La3RuGa3Ge2 [P-62m]; r²SCAN; n(Ga 4s) per atom summed over filled states 1.1; gallium 4s band centre (filled states only, Fermi level at zero) -6.34 eV; n(Ga 4p) per atom summed over filled states 2.0; gallium 4p band centre (filled states only, Fermi level at zero) -2.93 eV; n(Ge 4s) per atom summed over filled states 1.3; germanium 4s band centre (filled states only, Fermi level at zero) -8.18 eV
La4Ir2Te [R-3m]; r2SCAN+rVV10; n(La 5d) per atom summed over filled states 2.0; lanthanum 5d band centre (filled states only, Fermi level at zero) -2.42 eV; n(La 4f) per atom summed over filled states 0.2; lanthanum 4f band centre (filled states only, Fermi level at zero) -2.22 eV; n(Ir 5d) per atom summed over filled states 8.0; iridium 5d band centre (filled states only, Fermi level at zero) -2.58 eV
KBaPb4 [F-43m]; r²SCAN; n(K 3p) per atom summed over filled states 6.0; potassium 3p band centre (filled states only, Fermi level at zero) -15.30 eV; n(Ba 5p) per atom summed over filled states 6.0; barium 5p band centre (filled states only, Fermi level at zero) -14.40 eV; n(Pb 6s) per atom summed over filled states 1.8; lead 6s band centre (filled states only, Fermi level at zero) -8.18 eV
Ca4ZnCoSi4O14 [P-4]; r2SCAN+U; n(O 2p) per atom summed over filled states 5.2; DOS-weighted average of E − E_VBM over occupied O 2p states -3.56 eV
K2CoCr4O14·2H2O [P-1]; r2SCAN+U; n(O 2p) per atom summed over filled states 4.7; DOS-weighted average of E − E_VBM over occupied O 2p states -2.97 eV; n(H 1s) per atom summed over filled states 0.3; DOS-weighted average of E − E_VBM over occupied H 1s states -7.32 eV
C38H16Cl8O4S4 [P-1]; r2SCAN+rVV10; n(S 3p) per atom summed over filled states 3.7; DOS-weighted average of E − E_VBM over occupied S 3p states -5.13 eV; n(Cl 3p) per atom summed over filled states 5.0; DOS-weighted average of E − E_VBM over occupied Cl 3p states -4.64 eV
LaCuGa2 [Cmmm]; r²SCAN; n(Ga 4s) per atom summed over filled states 1.1; gallium 4s band centre (filled states only, Fermi level at zero) -6.35 eV; n(Ga 4p) per atom summed over filled states 2.3; gallium 4p band centre (filled states only, Fermi level at zero) -2.44 eV
ScPt7Ge2 [I4/mmm]; r²SCAN; n(Ge 4p) per atom summed over filled states 2.8; germanium 4p band centre (filled states only, Fermi level at zero) -5.11 eV
Ni3Cu3Zn2B [P-62m]; r²SCAN; n(B 2p) per atom summed over filled states 2.8; boron 2p band centre (filled states only, Fermi level at zero) -4.74 eV
Sc10PdAg3 [P63/mmc]; r²SCAN; n(Sc 3d) per atom summed over filled states 1.8; scandium 3d band centre (filled states only, Fermi level at zero) -1.12 eV; n(Pd 4d) per atom summed over filled states 9.2; palladium 4d band centre (filled states only, Fermi level at zero) -4.38 eV; n(Ag 4d) per atom summed over filled states 9.7; silver 4d band centre (filled states only, Fermi level at zero) -5.32 eV
Cu2Zn [I41/amd]; r²SCAN; n(Cu 3d) per atom summed over filled states 9.8; copper 3d band centre (filled states only, Fermi level at zero) -3.27 eV; n(Zn 3d) per atom summed over filled states 10; zinc 3d band centre (filled states only, Fermi level at zero) -7.79 eV
C22H32F12N8P2Pd [P-1]; r2SCAN+rVV10; n(N 2p) per atom summed over filled states 3.2; DOS-weighted average of E − E_VBM over occupied N 2p states -5.99 eV; n(H 1s) per atom summed over filled states 0.7; DOS-weighted average of E − E_VBM over occupied H 1s states -5.66 eV; n(Pd 4d) per atom summed over filled states 8.9; DOS-weighted average of E − E_VBM over occupied Pd 4d states -1.91 eV